First-principles data

According to MACE-MPA-0 (machine-learned potential), Nb2MoAu2 in I4/mmm, No. 139 has a shear modulus (VRH average) of 56.19 GPa, a modulus of elasticity (Hill average) of 150.7 GPa, a second-order elastic constant C11 of 257.1 GPa, a second-order elastic constant C12 of 138.8 GPa, a second-order elastic constant C13 of 132.0 GPa and a second-order elastic constant C33 of 158.4 GPa.
At the rVV10 level, YLuGa2Te6 in Cm, No. 8 shows a shear modulus (VRH average) of 12.47 GPa, a modulus of elasticity (Hill average) of 32.49 GPa, a highest Γ-point phonon frequency of the simulation cell of 205.9 cm⁻¹, a mixing energy relative to LuGaTe3 and YGaTe3 in the Cmc21 structure of 0.241 meV atom⁻¹ and a ν (Hill average) of 0.302.